{"formula": "Hg2PuF8", "sg": "C2", "xc": "DFT (r2SCAN)", "remark": "the magnetic order is undecided", "magnetic moment per atom [Bohr magnetons per atom]": 0.36}
{"formula": "TiBeAs", "sg": "I4/mmm", "xc": "DFT (r2SCAN)", "magnetic moment per atom [Bohr magnetons per atom]": 0.00}
{"formula": "ZnIr2S4", "sg": "Fd-3m", "xc": "r2SCAN+rVV10", "magnetic moment per atom [Bohr magnetons per atom]": 0.00}
{"formula": "MoCo2B4", "sg": "Immm", "xc": "DFT-PBE", "magnetic moment per atom [Bohr magnetons per atom]": 0.00}